Q: What does TASK give for interstitial C near the interface of SiO2 on 4H-SiC(11-20) (0.9 Å into the amorphous SiO2 from interface 1, bonded to 1 C + 1 O at charge +2, bonded to 1 O at charge -2) (remark: one site in one model; includes a wider rearrangement of the stack; the defect moves or rebonds away from this site; the same calculation in HSE06 missed its lab check)?
A: The +2/0 CTL referenced to the 4H-SiC VBM is 0.19 eV.